Within r2SCAN+rVV10, bare buckled-dimer Ge(100), p(2×2) cell, following oxygen adsorption to 6.3 × 10¹⁴ cm⁻² (1.28 nm² surface cell) (remark: a rebuilt layer, which a real surface needn't reach) is found to have a mean Bader charge of added O bonded to 2 Ge of -1.25 e and an average O-Ge distance for added O with 2 bonded Ge neighbors of 1.785 Å.
Within rev-vdW-DF2, the band of the symmetric C-H stretch of CH3 bonded to N (2 modes per cell) at the reacting site after the step N-H* + Hf(NEtMe)4 → N-Hf(NEtMe)3* + HNEtMe on α-cristobalite SiO2(101) with 4.9 NH2 per nm² (1.6 nm² cell) (remark: not checked against measurements; one of several forms of this termination; the product may have lower forms) is found to have an integrated IR absorption intensity per cell, polarised along the surface normal of 130 km/mol.
Within r2SCAN+rVV10, Be-doped polar orthorhombic ZrO2 (Pca2₁) with Be on 3.12% of cation sites and charge-compensating vacancies on 1.56% of O sites ((111)-oriented film at 0% biaxial strain, single Zr31BeO63 special quasirandom structure) is found to have an effective CN of Be of 3.0, a mean bond length around Be of 1.564 Å, an effective CN of Zr of 6.6, a mean bond length around Zr of 2.140 Å, an effective CN of O of 3.3 and a mean bond length around O of 2.114 Å.
The O atom (of those within 4 Å) whose 1s level changes most at an O vacancy (charge +2) in amorphous In-Ga-O with In:Ga = 1:1 was studied in r2SCAN ΔSCF (remark: not checked against measurements; a learned potential made the glass; without the cell's charged background, about 0.2 eV higher per unit of positive charge; some sites include a lasting rearrangement of the glass), where its O 1s BE shift vs. the defect-free film's O mean (average of 16 sites) equals 0.30 eV, its minimum ΔE_B(O 1s) over 16 sites, referenced to the mean for O in the defect-free film equals -0.83 eV, its O 1s chemical shift with respect to the average O 1s binding energy in the defect-free film, highest of 16 sites equals 1.06 eV, its O 1s XPS binding energy shift from the oxygen average of the defect-free film, mean of the 4 sites coordinated to 2 In and 1 Ga equals 0.27 eV and its O 1s XPS binding energy shift from the oxygen average of the defect-free film, mean of the 6 sites coordinated to 1 In and 2 Ga equals 0.18 eV.
Mg on Ba's site in tetragonal BaTiO3 [P4mm] (in the growth that favours it most, with chemical potentials relative to the elements of -4.85 eV for Mg and -5.65 eV for Ba) was studied in r2SCAN with HSE06 band edges (remark: the perfect host is probably unstable at 0 K; not checked against measurements), where its E_form at the VBM (q = +2) equals 0.42 eV, its E_form at the VBM (q = 0) equals 1.55 eV and its ΔH_f (E_F = E_VBM + E_g/2) equals 1.55 eV.
Within harmonic transition-state theory on RPBE//rev-vdW-DF2, the reaction Rh(cyclo[CH2CHCHCHCHCH])(MeCp)* → Rh(MeCp)* + cyclo[CH2CHCHCHCHCH]* on Rh(211) (remark: a bond is so stretched that an adsorbate may be little more than its pieces) is found to have a log10(k_f/s⁻¹) at 200 °C of 9.8, a log10(k_f/s⁻¹) at 300 °C of 10.4 and a log10(k_f/s⁻¹) at 400 °C of 10.9.
a Si vacancy near the interface of SiO2 on 4H-SiC(11-20) (2.2 Å into the 4H-SiC from interface 2, at a site bonded to 4 C) was studied in r2SCAN (remark: one site in one model; one charge is only metastable; the defect moves or rebonds away from this site; includes a wider rearrangement of the stack; the same calculation in HSE06 missed its lab check), where its ε(-1/-2) − E_VBM, 4H-SiC equals 2.83 eV.
Within r2SCAN, an In atom (bonded to 5 O; 2.71 Å from the defect) at an O vacancy (charge +2; the missing O was bonded to 3 In; nearest metals In at 2.2 Å, In at 2.2 Å, In at 2.7 Å, In at 3.4 Å and In at 3.6 Å) in non-crystalline In–Ga–Zn oxide with [In]:[Ga]:[Zn] = 3:1:1 (remark: not checked against measurements; a learned potential made the glass; includes a lasting rearrangement of the glass; without the cell's charged background, about 0.2 eV higher per unit of positive charge; with the core hole its sign may differ) is found to have a ΔE_B(In 1s, initial state) with respect to the pristine-film In average of 0.40 eV and an initial-state chemical shift of the In 1s XPS binding energy from the same atom's defect-free value of 0.33 eV.
O vacancy with added F near the amorphous Al2O3/amorphous InGaZn4O7 interface (1.9 angstroms inside the Al2O3 (amorphous) from interface 1) was studied in HISS (remark: one site in one model; shallow levels aren't counted), where its charge state stable throughout the band gap of amorphous InGaZn4O7 equals 1 e.
The point defect S_{O} in tetragonal PbTiO3 [P4mm] (substitutional 1b site bonded to 1 Ti, mean bond length at the site 1.76 Å, chemical-potential limit that minimises the formation energy, μ_S − μ_S(elemental) = -0.68 eV, μ_O − μ_O(elemental) = -2.04 eV) was studied in r2SCAN with HSE06 band edges (remark: an unsure finite-size correction; not checked against measurements), where its E_form at the VBM (q = +6) equals -1.03 eV.
An In atom (bonded to 5 O; 3.25 Å from the defect) at an O vacancy (charge 0; the missing O was bonded to 2 In and 1 Ga; nearest metals In at 1.5 Å, In at 2.0 Å, Ga at 2.9 Å, Ga at 3.2 Å and In at 3.2 Å) in low-density amorphous InGaZnO4 (5.53 g/cm³) was studied in LAK on r2SCAN geometries (remark: such values missed their lab check, which had only other elements; a learned potential made the glass), where its quadrupole coupling constant C_Q of ¹¹⁵In equals -49 MHz.
Within ωB97M-V without VV10//ωB97X-D3(BJ), gaseous Cr(CO)3 (name: tricarbonylchromium) (remark: not checked against measurements; a ground state's spin is unsure) is found to have a mean static electronic polarizability volume α′ of 15.1 Å³.
a rutile cell of 8 TiO2 formula units with 2 Ti replaced with Al and 1 O atom removed (most energetically favorable configuration examined, (001) film with -1% biaxial misfit strain, symmetry Cm) was studied in HSE06 on r2SCAN+rVV10 geometries (remark: not checked against measurements), where its calculated energy gap equals 3.83 eV.
Within r2SCAN molecular dynamics, the recoil ejection of N from the surface of adsorbate-free TiN(100) (one trajectory with 9.635 eV imparted along the outward normal to the topmost atom, N, held to the surface by 5 N-Ti bonds, 0.71 nm² surface cell at 0 K) is found to have a kinetic energy of the nitrogen atom's motion normal to the surface at 4.76 fs into the trajectory of 8.65 eV, a kinetic energy of the nitrogen atom's motion normal to the surface at 9.96 fs into the trajectory of 6.63 eV, a kinetic energy of the nitrogen atom's motion normal to the surface at 14.99 fs into the trajectory of 4.63 eV, a kinetic energy of the nitrogen atom's motion normal to the surface at 22.7 fs into the trajectory of 2.44 eV, a kinetic energy of the nitrogen atom's motion normal to the surface at 33.5 fs into the trajectory of 1.22 eV and a kinetic energy of the nitrogen atom's motion normal to the surface at 45.77 fs into the trajectory of 0.75 eV.
Interstitial N in Pd [Fm-3m] (most stable site, N taken from N2 gas) was studied in RPBE on rescaled r2SCAN geometries (remark: the same calculation in r2SCAN missed its lab check on heats of solution; run without spin, though r2SCAN would give the crystal moments), where its heat of solution without zero-point correction equals 1.66 eV and its solution energy including r2SCAN zero-point energy equals 1.69 eV.
Within r2SCAN+rVV10, the reaction Si-CH3 + NH3 → Si-NH2 + CH4 of one molecule with one Si-CH3 bond in organosilicate glass (SiCOH) with one methyl group to each Si (modelled as Si22C22O33H66) (at one 1.84 Å bond picked for a low transition state, with the attacked Si bonded to 3 O and 1 C, and the leaving C to 3 H and 1 Si at angles of 110°, 111° and 113° to the bond, in the product) (remark: the glass is a bond-switching model) is found to have a Bader charge on the attacked Si atom of 3.23 e and a net atomic charge of the molecule's N from Bader analysis of -1.63 e.
Within r2SCAN+rVV10//rev-vdW-DF2, the reaction CH3CCHC(CH3)O* → CH3CCHCCH3* + O* on Al-terminated RuAl(100) (remark: the same calculation in rev-vdW-DF2 missed its lab check) is found to have a forward activation barrier from the adsorbed reactant of 0.55 eV.
Within r2SCAN+rVV10//rev-vdW-DF2, the reaction SiH2CH2CHCH2* → CH2CHCH2* + SiH2* on Si-terminated CoSi2(111) (remark: not checked against measurements) is found to have a ΔE of reaction with adsorbates at infinite separation of -0.09 eV.
Within r2SCAN on r2SCAN+rVV10 geometries, an I atom (bonded to 5 F) of gaseous iodine pentafluoride (IF5) (free molecule) is found to have a Bader atomic charge q(I) in the electronic ground state of 3.06 e and a Bader charge of I with the core hole (hole charge included) of 2.96 e.
Within r2SCAN-D4//ωB97X-D3(BJ), the gas-phase dissociative electron attachment e⁻ + RuCpH(CO)2 → RuCp(CO)2⁻ + H (remark: not checked against measurements) is found to have an E_th (thermochemical, 0 K) of 1.26 eV.
the gas-phase reaction GaMe2(Me-amd) → GaMe2 + Me-amd (Me-amd: N,N'-dimethylacetamidinato) was studied in PBE0-D3(BJ), where its shortest Ga-N distance to the leaving group in the reactant geometry equals 2.019 Å, its d_max(Ga-N) to the leaving ligand in the reactant equals 2.024 Å, its total WMBO to the leaving ligand equals 1.05, its total Bader charge of the departing ligand in the reactant complex equals -0.59 e and its D_e (frozen fragment geometries) equals 436 kJ/mol.
Si(100)-(2×1) with one OH and one H on each dimer (OH all on the same side of the row) and adsorbed SiF2 (non-dissociative adsorption, θ = 0.85 nm⁻²) was studied in r2SCAN+rVV10 in VASP (remark: not checked against measurements; at best metastable, as a reacted form is lower in r2SCAN+rVV10), where its electronic adsorption energy ΔE_ads, exothermic negative equals -1.05 eV.
Within rev-vdW-DF2, an ordered monolayer of the thiol C6H6S (R-SH → RS* + H*, R = phenyl, H* on a surface anion) on bare α-Al2O3(0001) slab (Γ = 5.11 molecules nm⁻², 2/cell) (remark: this kind of calculation missed its lab check; such tilts were far too large) is found to have a mean chain tilt from the substrate normal of 21 °.
Within CCSD(T)//ωB97X-D3(BJ), the electron-attachment-induced fragmentation of vapor-phase ZrClBr into ZrCl⁻ and neutral Br (remark: not checked against measurements) is found to have an E_th (thermochemical, 0 K) of 3.49 eV.
GaEt3 adsorbed on hydroxylated bixbyite In2O3(111), with 3.4 bridging OH per nm² (non-dissociative adsorption, θ = 0.56 nm⁻²) was studied in r2SCAN+rVV10 (remark: at best metastable, as a reacted form is lower in r2SCAN+rVV10), where its deformation energy of the substrate equals 0.17 eV, its adsorbate strain energy (distortion/interaction analysis) equals 0.50 eV, its adsorbate-surface interaction energy relative to the deformed fragments equals -2.33 eV and its adsorption energy contribution from nonlocal vdW correlation equals -0.62 eV.
The reaction Mo(HCOO)* → Mo(HCOO)(g) at the added Mo atom (originally bonded to 4 Mo) on Mo(110) surface with an adatom (1.75 nm² surface cell) was studied in rev-vdW-DF2//r2SCAN+rVV10 (remark: not checked against measurements), where its energy required for desorption of the etch product equals 6.86 eV.
a vacuum-separated HfO2 (100) slab containing 6 cation layers and constructed from the monoclinic structure (space group P21/c) (lateral cell dimensions optimized, as-cut areas used, no adsorbates) was studied in HSE06 on r2SCAN+rVV10 geometries (remark: not checked against measurements; the k-mesh can miss a band edge), where its average ionization potential of the two surfaces equals 8.29 eV, its electron affinity χ (two-surface average) equals 3.04 eV and its calculated energy gap (counting any surface states) equals 5.25 eV.
Within r2SCAN with HSE06 band edges, the point defect Pd_{Zr} in t-ZrO2 (under the most favourable growth conditions for the dopant, Δμ_Pd = -0.08 eV and Δμ_Zr = -8.96 eV relative to the elemental phases) (remark: not checked against measurements) is found to have an E_form at the VBM (q = +5) of -2.93 eV, an E_form at the VBM (q = +4) of -2.46 eV, an E_form at the VBM (q = +3) of -1.77 eV, an E_form at the VBM (q = +2) of -1.01 eV, an E_form at the VBM (q = +1) of 1.16 eV and an E_form at the VBM (q = 0) of 2.31 eV.
Within PBEsol on r2SCAN+rVV10 geometries, a shorted parallel-plate capacitor made of (0001)-oriented WZ Al0.67Sc0.33N and (111)-oriented, titanium-terminated TiN electrodes (8 cation planes thick, ordered alloy with zigzag chains of the rarer cation, rock-salt TiN strained to fit the film, single domain, with 1/3 N added for each outermost cation at its top interface) (remark: not checked against measurements; the electrode is strained by up to 5.6%; an interface reacted) is found to have an energy of the up-polarized state relative to the down-polarized state of -0.59 J/m².
anatase TiO2 with 2 B for Ti and 1 O vacancy in 8 formula units (lowest arrangement found, stress-free, space group P1) was studied in r2SCAN+rVV10 (remark: not checked against measurements; the anatase cell is probably only metastable), where its mean bond distance around Ti equals 1.917 Å, its minimum Ti bond distance d_min equals 1.723 Å, its effective coordination number (ECN) of titanium equals 5.3, its maximum Ti displacement from the ideal position equals 0.32 Å, its mean bond distance around B equals 1.368 Å and its minimum B bond distance d_min equals 1.323 Å.
polar orthorhombic HfO2 whose cation sites are 12.5% Al and 6.25% Si, with 3.12% of the O sites vacant to compensate (cell and ions relaxed to zero stress, single Hf26Al4Si2O62 SQS cell) was studied in HSE06 (remark: not checked against measurements; the polar phase is strongly distorted; uncertain, as one strain is very soft), where its Hill-averaged bulk modulus equals 168 GPa and its isotropic aggregate shear modulus, (G_V + G_R)/2 equals 69 GPa.
Within r2SCAN, an O atom (neighbours Ga at 1.86 Å (which has 4 O), Zn at 1.91 Å (4 O), Zn at 1.93 Å (4 O); 2.41 Å from the defect) at interstitial H (charge -1; as H on metal; nearest metals Zn at 1.6 Å, Zn at 1.6 Å, Zn at 2.6 Å, Zn at 2.8 Å and Zn at 3.5 Å) in amorphous Ga-Zn oxide (Ga:Zn = 1:2) (remark: such values missed their lab check; a learned potential made the glass; usually not the lowest form at this charge; includes a lasting rearrangement of the glass) is found to have a ¹⁷O quadrupole coupling C_Q (eQV_zz/h) of 6.10 MHz and an asymmetry parameter of the nuclear quadrupole interaction of 0.34.